First-principles data

formula; system; functional; remark; q (stable for all E_F in the 1L-MoS₂ gap) [e]
O vacancy near the interface between amorphous HfO₂ and monolayer MoS₂, HfO₂ on top; site in the amorphous HfO₂ film, 5.0 Å off interface 2, CN = 3 (Hf); TASK; "one site in one model; shallow levels aren't counted; the defect moves or rebonds away from this site; a lower structure may be missing"; 2
O vacancy near the interface between amorphous SiO₂ and monolayer MoS₂, SiO₂ on top; site in the amorphous SiO₂ film, 6.5 Å off interface 2, CN = 2 (Si); HSE06+D3(BJ); "one site in one model; shallow levels aren't counted"; 0.00